Computed values

Compound, Theory, Remark, Free energy of adsorption with harmonic vibrational contributions at 200 °C and 10 Pa [eV], Free energy of adsorption with harmonic vibrational contributions at 300 °C and 10 Pa [eV], Free energy of adsorption with harmonic vibrational contributions at 400 °C and 10 Pa [eV]
CH3CCC(CH3)O adsorbed on the Mo(110) surface, optB88-vdW//rev-vdW-DF2, the same calculation in rev-vdW-DF2 missed its lab check on binding energies, -3.27, -2.94, -2.62